Computed values

Q: What does HSE give for the O-C pair (O(i)–C(Al)) in α-aluminum(III) oxide (space group R-3c) (charge state 0, total spin 1/2, approximate point group C1) (remark: this charge is never the stable one)?
A: The net spin on all the Al atoms is -0.01 electrons, the net spin on all the C atoms is 0.05 electrons and the net spin on all the O atoms is 0.96 electrons.

Task: estimate the r2SCAN on HSE06 geometries result for the H-vacancy pair (H(i)–Vac(N)) in aluminium nitride (charge state +1, total spin 1/2, approximate point group C1) (remark: this charge is never the stable one).
Answer: net spin on all the Al atoms 0.55 electrons, net spin on all the H atoms 0.19 electrons and net spin on all the N atoms 0.26 electrons